Simulation summary

BaCa(O2)2 (P-1); r2SCAN meta-GGA; density of states effective mass for electrons 0.91 m0; CB effective density of states at 300 K 2.2e+19 cm^-3; ΔE to next CB 0.82 eV; effective mass (holes) 1.6 m0; m_dh* 3.1 m0; effective DOS N_v (T = 300 K) 1.4e+20 cm^-3